Within HSE06 hybrid DFT, tetragonal SrSnN₂ [I4̄2d, #122] is found to have a theoretical smallest direct gap of 2.273 eV. Within HSE06 hybrid DFT, orthorhombic BaSr₅Si₂O₁₀ [Fmm2, #42] (-1.2% biaxial strain in the (001) plane) is found to have a theoretical smallest direct gap of 5.249 eV. Within HISS, orthorhombic Mg₂Cd₂SeTe₃ [Fmm2, #42] is found to have a theoretical smallest direct gap of 2.568 eV. When As2O3 (monoclinic, P21/c) is measured, the band gap is 4.0 eV. Within HSE06 hybrid DFT, orthorhombic As₂O₃ (arsenic trioxide) [Fdd2, #43] is found to have a theoretical smallest direct gap of 5.129 eV.